[HSE06] Dy4Te3S4 (C2/m) (remark: 4f levels left out): calculated least direct gap = 2.14 eV
[r2SCAN] Hg2Zn2OF6 (Fd-3m): net magnetic moment = 0.00 μB per atom
[r2SCAN] LiNi2Si2 (Pbcm): formation energy = -0.46 eV per atom
[r2SCAN+rVV10] Lu3ZnP3S (R3m): net magnetic moment = 0.00 μB per atom
[HSE06] Mg2GaSi2N5 (P2_1): calculated band gap = 5.04 eV
[r2SCAN+U+rVV10] W2Br3Cl3 (P-62m): net magnetic moment = 0.00 μB per atom
[r2SCAN] Sn2PI (R-3m): net magnetic moment = 0.00 μB per atom
[r2SCAN] NaAlVF6 (Imma): density = 2.84 g/cm³, energy above competing phases = 36 meV/atom, cohesive energy = 5.01 eV/atom
[PBEsol] Sm2Mg5Ni2Cd (C2/m): volume = 20.8 Å³ per atom
[r2SCAN+rVV10] Li2Zn(CO3)2 (R-3): formation energy = -1.84 eV per atom
[PBE] Ca2Rh5B4 (Fmmm): density = 6.97 g/cm³, energy above competing phases = 3 meV/atom, cohesive energy = 5.84 eV/atom, states at Fermi level = 0.40 per eV per atom
[PBE] TiNiGe (Pnma): density = 7.07 g/cm³, energy above competing phases = 10 meV/atom, cohesive energy = 5.27 eV/atom, states at Fermi level = 0.15 per eV per atom [observed: density 7.11 g/cm³ (NiTiSi type, 293 K, X-ray density, X-ray diffraction)]
[r2SCAN+rVV10] KBe2F5 (C2): density = 2.54 g/cm³, energy above competing phases = -3 meV/atom, cohesive energy = 5.10 eV/atom
[r2SCAN] CaMgRhH5 (P4_2mc): net magnetic moment = 0.00 μB per atom
[r2SCAN] Li2YScO4 (P2/c): volume = 11.4 Å³ per atom
[r2SCAN] Ba2Mn2CuAlP4 (Pccm): largest atomic moment = 3.67 μB, magnetisation = 0.00 T, lead of parallel spins over the best other order = -524 meV per magnetic atom
[r2SCAN] Hf4NiAl2 (Cmmm): net magnetic moment = 0.00 μB per atom
[r2SCAN+rVV10] Hf2ZrS6 (P-31m): formation energy = -1.80 eV per atom
[r2SCAN+rVV10] Sc2ClF5 (Imm2): formation energy = -3.96 eV per atom
[r2SCAN+rVV10] ArCr2CF2 (P-3m1): density = 4.04 g/cm³, energy above competing phases = 87 meV/atom, cohesive energy = 4.17 eV/atom
[r2SCAN+rVV10] BiAu3I6 (P-31m): density = 6.80 g/cm³, energy above competing phases = 33 meV/atom, cohesive energy = 2.46 eV/atom
[r2SCAN+U+rVV10] Mn7S2Cl10 (P2/m) (remark: the magnetic order is undecided): net magnetic moment = 1.32 μB per atom
[PBEsol+DMFT at 600 K] Sr7Co2O10 (Immm), double counting: following, kelvin: 600: magnetic ions' share of the states at the poorer edge of the gap by DMFT, taken as 0 if there is no gap or a wide band sets it = 66 %
[r2SCAN+rVV10] magnesium tellurite (MgTeO3) (P6_3mc): formation energy = -1.93 eV per atom
[r2SCAN+rVV10] SiAs2S5 (C2): net magnetic moment = 0.00 μB per atom
[r2SCAN] Rb4CoO2F3 (Cmmm): formation energy = -2.21 eV per atom
[PBE] Heusler Pd2ZrAl (Fm-3m): formation energy = -0.81 eV per atom
[HSE06] CuTeSeCl (P2_1/c): calculated band gap = 1.08 eV
[r2SCAN+U] Li4Co3O7 (Cm): net magnetic moment = 0.00 μB per atom
[r2SCAN+rVV10] CsGeBi (P6_3mc): volume = 37.8 Å³ per atom
[r2SCAN] ScZr2TaO8 (I-42m): volume = 11.1 Å³ per atom
[r2SCAN+rVV10] RbAu3S2 (P-3m1): shear modulus = 7 GPa, Young's modulus = 20 GPa